Formula  Symmetry  System  Theory  Remark  p-projected spin magnetization within the atom's PAW sphere [electrons]
monoclinic HfO2  P21/c  Ni on Hf's site, charge +2, spin 1, about C1 symmetry, nucleus: O with 3 Hf at 2.06 to 2.12 Å, 4.67 Å from the atom with the most spin  HSE06  a lower, rearranged state exists  0.079